Simulation summary

r²SCAN run on an O vacancy with 2 La in place of 2 Hf beside it near the interface of amorphous HfO2 on amorphous In2O3, 1.0 Å into the amorphous HfO2 from interface 1 (remark: one site in one model; a lower structure may be missing; not checked against measurements) finished: passivation reaction energy (negative if exothermic) exchanging atoms with double hcp La and hcp Hf (Fermi level at mid-gap of amorphous In2O3) = 5.44 eV